CuFe2CoNi (P4mm) by PET-OMat-S (machine-learned potential) (remark: without LO-TO splitting) -> highest Γ-point phonon frequency 290 cm⁻¹
LaVSe4 (I41/a) by optPBE-vdW (remark: without LO-TO splitting) -> highest Γ-point phonon frequency 343 cm⁻¹
Cd6Rh2Pt (P-3m1) by SevenNet-0 (machine-learned potential) (remark: without LO-TO splitting) -> highest Γ-point phonon frequency 143 cm⁻¹
TiSiC2 (P63mc), +1.2% shear strain between [0001] and [11-20] by DFT (PBEsol) (remark: without LO-TO splitting) -> highest Γ-point phonon frequency 791 cm⁻¹
Sc6In2ON (P4/mmm) by BLYP (remark: without LO-TO splitting) -> highest Γ-point phonon frequency 452 cm⁻¹
C<sub>10</sub>H<sub>2</sub>CuF<sub>12</sub>O<sub>4</sub> (P-1), at 3 GPa by r2SCAN+D3(BJ) (remark: without LO-TO splitting) -> highest Γ-point phonon frequency 3318 cm⁻¹
Sr2SbI (R-3m) by DFT (PBEsol) (remark: without LO-TO splitting) -> highest Γ-point phonon frequency 136 cm⁻¹
Cr<sub>7</sub>Ge (Pm-3) by hybrid DFT (HSE06) (remark: without LO-TO splitting) -> highest Γ-point phonon frequency 337 cm⁻¹
IrRu<sub>4</sub>Ni<sub>3</sub> (P2/m) by MACE-MPA-0 (machine-learned potential) (remark: without LO-TO splitting) -> highest Γ-point phonon frequency 201 cm⁻¹
Sn<sub>2</sub>SiGeO<sub>8</sub> (I-4m2) by SevenNet-l3i5+D3(BJ) (machine-learned potential) (remark: without LO-TO splitting) -> highest Γ-point phonon frequency 954 cm⁻¹
PtCu<sub>6</sub> (R-3) by DFT (PBEsol) (remark: without LO-TO splitting) -> highest Γ-point phonon frequency 234 cm⁻¹
Pb<sub>2</sub>NbSnO<sub>6</sub> (P4/mmm) by SevenNet-l3i5 (machine-learned potential) (remark: without LO-TO splitting) -> highest Γ-point phonon frequency 599 cm⁻¹
RuF2Br2 (Cmmm) by rVV10 (remark: not the ground state; without LO-TO splitting) -> highest Γ-point phonon frequency 587 cm⁻¹
ordered Al<sub>0.8</sub>Ga<sub>0.2</sub>As (I-4) by GFN1-xTB (tight binding) (remark: without LO-TO splitting) -> highest Γ-point phonon frequency 341 cm⁻¹
beta-KrF<sub>2</sub> (P4<sub>2</sub>/mnm), at 8 GPa by HSE06+D3 (remark: without LO-TO splitting) -> highest Γ-point phonon frequency 591 cm⁻¹
HfSn<sub>3</sub>O<sub>8</sub> (Cmmm) by DFT (PBEsol) (remark: without LO-TO splitting) -> highest Γ-point phonon frequency 753 cm⁻¹